First-principles data

formula & case & theory & remark & result \\
\hline
β-Si3N4(0001) surface with 6.0 OH/nm² and 6.0 NH/nm² & reaction O-H* + ZnEt2 → O-ZnEt* + C2H6 (first ligand exchange), surface supercell of 1.50 nm² & r2SCAN+rVV10 & - & H-C distance at the transition state (a bond that the reaction forms) 1.43 Å; Zn-O distance at the transition state (a bond that the reaction forms) 2.21 Å; O-H distance at the transition state (a bond that the reaction breaks) 1.22 Å; Zn-C distance at the transition state (a bond that the reaction breaks) 2.09 Å; lower bound on the transition state's imaginary frequency 1189 cm-1 \\
α-cristobalite SiO2(101) surface with a single-silanol density of 4.9 nm⁻² & reaction O-Mn(C5H5)* + NH3 → O-Mn(NH2)* + CpH (co-reactant's ligand exchange; following O-H* + MnCp2 → O-Mn(C5H5)* + CpH; the grafted Mn is bonded to one O and one OH of the surface), surface supercell of 1.63 nm² & r2SCAN+rVV10 & the reference surface isn't in its lowest form & H-C distance at the transition state (a bond that the reaction forms) 1.29 Å; Mn-N distance at the transition state (a bond that the reaction forms) 2.04 Å; N-H distance at the transition state (a bond that the reaction breaks) 1.54 Å; Mn-C distance at the transition state (a bond that the reaction breaks, shortest of 5) 2.40 Å; Mn-C distance at the transition state (a bond that the reaction breaks, longest of 5) 3.08 Å; lower bound on the transition state's imaginary frequency 794 cm-1 \\
InN(0001) with co-adsorbed H on surrounding sites & reaction H2(g) + C2H5* → H* + C2H6(g) (exchange with a surface group; the molecule's H atom bonds to the surface group's C atom, and the rest of the molecule stays on the surface) at a surface In atom, H adatoms at 0.75 per surface atom, one of them on an adjacent In, 1.30 nm² cell & r2SCAN+rVV10 & - & H-C distance at the transition state (a bond that the reaction forms) 1.55 Å; H-H distance at the transition state (a bond that the reaction breaks) 0.95 Å; In-C distance at the transition state (a bond that the reaction breaks) 2.37 Å; lower bound on the transition state's imaginary frequency 865 cm-1 \\
otherwise clean GaAs(111)A-2×2 & reaction AsH2C(CH3)3(g) + CH3* → AsHC(CH3)3* + CH4(g) (exchange with a surface group; the molecule's H atom bonds to the surface group's C atom, and the rest of the molecule stays on the surface) at a surface Ga atom, a neighbouring As bears H, 1.66 nm² cell & r2SCAN+rVV10 & - & H-C distance at the transition state (a bond that the reaction forms) 1.44 Å; As-H distance at the transition state (a bond that the reaction breaks) 1.84 Å; Ga-C distance at the transition state (a bond that the reaction breaks) 2.20 Å; lower bound on the transition state's imaginary frequency 1159 cm-1 \\
bare Cu(111) & reaction Et* + H* → C2H6 (ligand's removal by adsorbed hydrogen; following C2H6 → Et* + H*), 0.88 nm² cell & r2SCAN+rVV10 & - & H-C distance at the transition state (a bond that the reaction forms) 1.77 Å; H-Cu distance at the transition state (a bond that the reaction breaks, shortest of 3) 1.82 Å; H-Cu distance at the transition state (a bond that the reaction breaks, longest of 3) 3.19 Å; C-Cu distance at the transition state (a bond that the reaction breaks, shortest of 3) 2.15 Å; C-Cu distance at the transition state (a bond that the reaction breaks, longest of 3) 3.57 Å; lower bound on the transition state's imaginary frequency 807 cm-1 \\